First-principles data

We ran GFN1-xTB (tight binding) on Si5C3 in Amm2 (at 16 GPa) and found that its volume is 12.1 Å³/atom.
We ran PET-OMAD-S (machine-learned potential) on α-alane and found that its modulus of rigidity (Hill average) is 21.44 GPa, its E$_{VRH}$ is 53.16 GPa, its second-order elastic constant C$_{11}$ is 72.99 GPa, its second-order elastic constant C$_{12}$ is -9.42 GPa, its second-order elastic constant C$_{13}$ is 29.47 GPa and its second-order elastic constant C$_{33}$ is 82.73 GPa.
When GaAlN$_2$ in R3m (at 4 GPa) is calculated with r2SCAN meta-GGA, the a-axis lattice constant is 3.117 angstrom, the c is 15.28 angstrom, the crystal density is 4.833 g/cc, the average distance from each atom to its closest neighbor is 1.890 angstrom, the minimum first-shell coordination distance d$_{min}$ of Al is 1.871 angstrom and the largest Al–ligand distance in the first coordination shell is 1.894 angstrom.
When HgIn$_4$Bi$_4$Se in R3m is calculated with HISS, the computed bandgap energy is 0.00 eV.